Simulation summary

At the rev-vdW-DF2 level, TaRuAl (Imma) shows a density of states within about 0.2 eV of the Fermi level of 1.103 states/eV per atom.
According to PBEsol, Hf4CN3 (Cmmm) has a density of states within about 0.2 eV of the Fermi level of 0.268 states/eV per atom.
At the LDA level, TiVCr4 (F-43m) shows a density of states within about 0.2 eV of the Fermi level of 0.746 states/eV per atom.
At the PBEsol level, La4P3Sb (Cmmm) (on the lattice of Y4P3Sb) shows a density of states within about 0.2 eV of the Fermi level of 0.176 states/eV per atom.
At the r2SCAN+rVV10 level, SnMoTe4 (Cm) shows a density of states within about 0.2 eV of the Fermi level of 0.518 states/eV per atom.
According to WC, AgNi2Co3 (P4/mmm) has a density of states within about 0.2 eV of the Fermi level of 1.244 states/eV per atom, a spin polarisation near the Fermi level of -76.62 % and a largest spin moment on one atom of 1.781 μB.
At the r2SCAN level, AgCu2InSe4 (I-42m) shows a density of states within about 0.2 eV of the Fermi level of 0.676 states/eV per atom.
At the PBEsol+U level, CaAgSn3 (I4mm) shows a density of states within about 0.2 eV of the Fermi level of 0.362 states/eV per atom.
According to r2SCAN, cubic columbium carbide has a density of states within about 0.2 eV of the Fermi level of 0.352 states/eV per atom and a mean Fermi velocity of 8.441 10⁵ m/s.
At the BEEF-vdW level, La2PdIrIn4 (Amm2) shows a density of states within about 0.2 eV of the Fermi level of 0.663 states/eV per atom.
At the r2SCAN level, Ta2AgPdAl2 (C2/m) shows a density of states within about 0.2 eV of the Fermi level of 0.618 states/eV per atom.
According to WC, dititanium carbide (P-31m) (on the lattice of W2C) has a density of states within about 0.2 eV of the Fermi level of 1.071 states/eV per atom.
According to LDA, Cu6MgAl (P-6m2) (remark: doubtful) has a density of states within about 0.2 eV of the Fermi level of 0.334 states/eV per atom.
At the LDA level, TiW (Cmmm) shows a density of states within about 0.2 eV of the Fermi level of 1.309 states/eV per atom, a mean Fermi velocity of 4.327 10⁵ m/s, a Drude plasma energy (mean over directions) of 7.292 eV and a resistivity times mean free path, ρλ (mean over directions) of 4.887 10⁻¹⁶ Ω m².
At the rev-vdW-DF2 level, Ru2CuAl (P4/mmm) shows a density of states within about 0.2 eV of the Fermi level of 0.801 states/eV per atom.
According to r2SCAN, TcAgF6 (R-3) has a density of states within about 0.2 eV of the Fermi level of 1.743 states/eV per atom, a shear modulus (Hill average) of 7.46 GPa, a Young's modulus (Hill average) of 19.93 GPa, an elastic constant C11 of 29.84 GPa, an elastic constant C12 of 12.47 GPa and an elastic constant C13 of 16.89 GPa.
According to mBEEF, Mg2Pt (C2/c) has a density of states within about 0.2 eV of the Fermi level of 0.282 states/eV per atom.
According to PBEsol, Ag2Ru5 (I4/mmm) has a density of states within about 0.2 eV of the Fermi level of 1.029 states/eV per atom, a shear modulus (Hill average) of 113.6 GPa, a Young's modulus (Hill average) of 293.0 GPa, an elastic constant C11 of 474.7 GPa, an elastic constant C12 of 86.29 GPa and an elastic constant C13 of 166.8 GPa.
According to LDA, Co5Al (Cmmm) has a density of states within about 0.2 eV of the Fermi level of 1.457 states/eV per atom, a spin polarisation near the Fermi level of -61.04 % and a largest spin moment on one atom of 1.326 μB.
At the MN12-L level, Au5Pt (P4/mmm) shows a density of states within about 0.2 eV of the Fermi level of 0.337 states/eV per atom.
At the PBEsol level, CaCu4Zn2 (I4/mmm) (on the lattice of CaAg4Zn2) shows a density of states within about 0.2 eV of the Fermi level of 0.345 states/eV per atom.
According to WC, ThCr2Si2-type LaNi2As2 (-0.75% biaxial strain in the (001) plane) has a density of states within about 0.2 eV of the Fermi level of 0.560 states/eV per atom.
At the r2SCAN level, LaPt2GaGe (I4mm) shows a density of states within about 0.2 eV of the Fermi level of 0.676 states/eV per atom, a Drude plasma energy (mean over directions) of 5.080 eV, a Drude plasma energy (in the basal plane) of 4.992 eV, a Drude plasma energy (along c) of 5.252 eV, a resistivity times mean free path, ρλ (mean over directions) of 11.19 10⁻¹⁶ Ω m² and a resistivity times mean free path, ρλ (in the basal plane) of 10.75 10⁻¹⁶ Ω m².
At the r2SCAN-L level, LaAg2GeSi (I4mm) (+2.4% biaxial strain in the (001) plane, other dimensions held) shows a density of states within about 0.2 eV of the Fermi level of 0.283 states/eV per atom, an energy relative to the unstrained cell of 12.31 meV/atom and a mean in-plane stress, positive in tension of 4.082 GPa.